compound  space group  system  method  result  measured
triclinic Cr₈AlY₇Te₈O₄₈  No. 2  -  r2SCAN+U  density 5.49 g/cm³; energy above competing phases 35 meV/atom  -
tetragonal Zn₂CdMgTe₄  No. 121  -  r2SCAN+rVV10  density 5.22 g/cm³; energy above competing phases 17 meV/atom; cohesive energy 2.70 eV/atom  -
trigonal ZnBaO₂  No. 152  -  r2SCAN meta-GGA  density 5.80 g/cm³; energy above competing phases -11 meV/atom; cohesive energy 4.56 eV/atom  -
orthorhombic AgNa₂Sb  No. 63  -  r2SCAN+rVV10  density 4.46 g/cm³; energy above competing phases -30 meV/atom; cohesive energy 2.48 eV/atom  -
triclinic TaGa₁₆La₇O₃₆  No. 1  -  r2SCAN meta-GGA  density 6.13 g/cm³; energy above competing phases 94 meV/atom; cohesive energy 5.61 eV/atom  -
monoclinic ZnAgCa  No. 12  -  OFR2  density 5.57 g/cm³; states at Fermi level 0.55 per eV per atom  -
orthorhombic ZnMg₂O₃  No. 36  -  r2SCAN meta-GGA  density 3.80 g/cm³; energy above competing phases 72 meV/atom; cohesive energy 4.69 eV/atom  -
HfGe2F8  C2/m  -  r2SCAN+D4  density 4.65 g/cm³; energy above competing phases 61 meV/atom  -
tetragonal BeZnO₂  No. 122  -  r2SCAN meta-GGA  density 4.93 g/cm³; energy above competing phases 43 meV/atom; cohesive energy 5.00 eV/atom  -
tetragonal Ni₄Ca₂Ge₃P  No. 99  -  r2SCAN meta-GGA  density 5.94 g/cm³; energy above competing phases 1 meV/atom; cohesive energy 4.43 eV/atom; states at Fermi level 0.57 per eV per atom  -
tetragonal Fe₇Mn₆  No. 139  -  r2SCAN meta-GGA  density 7.12 g/cm³; energy above competing phases 20 meV/atom; cohesive energy 3.98 eV/atom; states at Fermi level 0.70 per eV per atom  -
filled skutterudite SnCo₄Sb₁₂  -  -  r2SCAN meta-GGA  density 7.90 g/cm³; energy above competing phases 86 meV/atom; cohesive energy 3.15 eV/atom; states at Fermi level 0.36 per eV per atom  -
monoclinic SnBa₃P₃  No. 14  -  r2SCAN+rVV10  density 4.70 g/cm³; energy above competing phases -12 meV/atom; cohesive energy 4.09 eV/atom  -
orthorhombic Al₄ZnBa₃  No. 59  -  r2SCAN meta-GGA  density 3.86 g/cm³; energy above competing phases 18 meV/atom; cohesive energy 3.02 eV/atom; states at Fermi level 0.43 per eV per atom  -
orthorhombic CaTlCl₃  No. 62  -  r2SCAN+rVV10  density 4.10 g/cm³; energy above competing phases 8 meV/atom; cohesive energy 3.88 eV/atom  CaTlCl3 (phase not stated): density = 3.77 g/cm³
triclinic IrBaO₅  No. 2  -  r2SCAN meta-GGA  density 7.02 g/cm³; energy above competing phases 127 meV/atom; cohesive energy 4.63 eV/atom  -
La4Ga3Ge  Pmm2  -  r2SCAN meta-GGA  density 6.24 g/cm³; energy above competing phases 15 meV/atom; cohesive energy 4.29 eV/atom; states at Fermi level 0.62 per eV per atom  -
triclinic W₇TeO₂₄  No. 1  -  r2SCAN meta-GGA  density 7.20 g/cm³; energy above competing phases 15 meV/atom; cohesive energy 6.07 eV/atom  -
Sc8TiSi7O28  Cm  no spin  r2SCAN0  density 3.44 g/cm³  -
rhombohedral Dy₅S₄  No. 166  -  r2SCAN meta-GGA  density 7.72 g/cm³; energy above competing phases 25 meV/atom; states at Fermi level 0.53 per eV per atom  -
monoclinic Bi₃SbS₆  No. 11  -  r2SCAN meta-GGA  density 6.02 g/cm³; energy above competing phases 2 meV/atom; cohesive energy 3.09 eV/atom  -
orthorhombic Pd₄Pr₃Ge₄  No. 71  -  r2SCAN meta-GGA  density 8.56 g/cm³; energy above competing phases 38 meV/atom; states at Fermi level 0.61 per eV per atom  -
rhombohedral ScBr₃  No. 148  -  r2SCAN+rVV10  density 3.94 g/cm³; energy above competing phases -343 meV/atom; cohesive energy 4.10 eV/atom  density = 3.914 g/cm³, cohesive energy = 3.68 eV per atom (heats of formation)
hexagonal GaFe₃Nb₂  No. 194  -  r2SCAN meta-GGA  density 8.43 g/cm³; energy above competing phases 7 meV/atom; cohesive energy 5.14 eV/atom; states at Fermi level 0.98 per eV per atom  -